Simulation summary

dimerized Si(100) slab (2×1 reconstruction, one terminal H per dimer atom), gain peak (mostly the antisymmetric deformation of CH3 bonded to Si) in the infrared difference spectrum (after less before, reacting groups only, field normal to the surface, 20 cm-1 line width) of the step Si-H* + SiMe3Cl → Si-SiMe3* + HCl, simulation cell of 1.2 nm² / r2SCAN+rVV10 (remark: the product may have lower forms) / harmonic frequency: 1451 1/cm
low quartz (silica), (P_Si–Va_O) defect complex, charge +1, C1 symmetry, local vibrational mode: the only one, mainly a stretch of O-P, in a phonon gap / HSE06 at r2SCAN's lattice (remark: its lab check passed, but had no case like this) / harmonic vibrational frequency: 1035 1/cm